* nitrided SiO2 on the (0001) and (000-1) faces of 4H-SiC, C atom (bonded to 3 Si at 1.98 to 2.00 Å; 0.0 Å from the defect's centre; 0.4 Å into the amorphous SiO2 from the interface at the Si face (0001) of 4H-SiC) at a C dangling bond (backed by three Si, a C adatom over a second-layer C) (charge 0; spin moment 1 μB; 0.4 Å into the amorphous SiO2 from the interface at the Si face (0001) of 4H-SiC) in a stack: HSE06 hybrid DFT (remark: one small model of the interface) q_IAO(C) in the ground state -0.70 e